Computed values

crystal	space group	theory	ε′(633 nm)	Im(ε) at 633 nm
Hf-Co-Ir compound Hf3Co2Ir	Cmmm, no. 65	r2SCAN meta-GGA	7.1	14
Ba2AuTe2F2	P-4m2, no. 115	r2SCAN+rVV10	4.2	2.0
La3SbSe2	Immm, no. 71	r2SCAN+rVV10	5.0	3.7
SrCu6Ga4	P-6m2	r2SCAN meta-GGA	-14	13